Within r2SCAN+rVV10, an O atom (bonded to Mo; accepting an H bond from O) of intact adsorbed MoOCl4 on hydroxyl-covered monoclinic ZrO2(-111) with a bridging OH density of 4.5 × 10¹⁴ cm⁻² (coverage 0.75 per nm²) (remark: a bond of the surface opens) is found to have a bonded O–Mo distance of 1.68 Å, an accepted H-bond length (H···acceptor, O donor) of 1.86 Å and a height above the topmost non-hydrogen atom of the adsorbate-free surface of 1.1 Å.